Computed values

1. TcCuF6 (R-3, rhombohedral), +1.5% biaxial strain in the (0001) plane: DFT-r2SCAN cell parameter a 4.992 Å, length of lattice vector c 13.75 Å, mass density 4.625 g/cm3, mean distance to the closest neighbouring atom 1.931 Å, min. F–1NN distance 1.914 Å, longest F–neighbour distance in the first coordination sphere 2.047 Å
2. Na2ZnSiTe4 (I-4): DFT-HSE06 calculated lowest direct band-gap energy E_dir 2.634 eV, hole eff. mass (directional harmonic avg.) 0.447 m_0
3. Fe2TeS6 (P42/mnm, tetragonal), at 15 GPa: DFT (LDA) magnetic moment per atom 0.2 μ_B/atom
4. H2TeNF5 (P21, monoclinic), at 1.5 GPa: rev-vdW-DF2 longest N–neighbour distance in the first coordination sphere 1.032 Å, change in cell volume -7.573 %
5. La6FeCoSn2 (I4mm, tetragonal), -3% uniaxial strain along [100]: optB86b-vdW density of states N(E) averaged over approximately EF ± 0.2 eV 0.670 states/eV per atom
6. Cr2N (P42/mnm, tetragonal): mBEEF formation energy from the elements 0.0 eV atom⁻¹; vs experiment: Cr2N (hexagonal, P-31m): formation enthalpy -114.2 kJ/mol (298 K)
7. Cu2AlBSe4 (I-4, tetragonal): PBEsol+D3 formation energy from the elements -0.4 eV atom⁻¹
8. La3Al15Zr5O37 (Cc): DFT-PBEsol (remark: doubtful: the cell isn't fully relaxed; without LO-TO splitting) maximum zone-center phonon frequency (no LO-TO splitting) 925 cm-1
9. LiY2Cu2 (P4/mbm, tetragonal), at 2 GPa: DFT-r2SCAN volume 21 Å³ per atom
10. SrCaCr2O8 (I-4m2, tetragonal): SCAN+rVV10 (remark: doubtful) hole eff. mass (directional harmonic avg.) 4.709 m_0
11. SiSe (Imma, orthorhombic): r2SCAN+rVV10 calculated Eg 0.2 eV
12. Mo2Re2S7Se (P3m1, trigonal), at 2 GPa: rev-vdW-DF2 volume 17 Å³ per atom